Calculated properties

GGA-PBEsol run on Sn4Se7S (R3m) finished: formation energy = -0.35 eV/atom
RPBE+U run on Li2TaNbO6 (R3, #146), Mg_{Li} (site 1 of 2), 1-in-8 replacement (remark: doubtful) finished: total magnetization of the cell = 0.000 μB, largest local magnetic moment (spin contribution) = 0.000 μB
LDA run on MnBi2Se2Te2 (R3m, #160), free-standing 2D crystal, 1 monolayer (remark: doubtful) finished: ionization potential (IP) = 4.74 eV
r²SCAN run on BiCu (P6_3/mmc, #194), (11-20) facet, film thickness 6.6 Å finished: workfunction = 4.44 eV
PW91 run on MoPt2-type VNi2, (001) facet, film thickness 15.0 Å (remark: doubtful: it includes the strain energy of another functional's geometry) finished: specific surface energy = 2.62 J m⁻²
optB88-vdW run on β-Si3N4 (P6_3/m, #176), (0001) facet, film thickness 7.3 Å finished: electron affinity χ = 4.13 eV [measured: Si3N4 (amorphous): electron affinity = 2 eV]
GGA-PBE run on WMo3N4 (P-3m1) finished: lattice parameter a = 2.858 angstrom, c = 11.47 angstrom
LDA run on ThGeO4 (I41/a), (001) surface, 14.3 Å film finished: ionization potential (IP) = 7.07 eV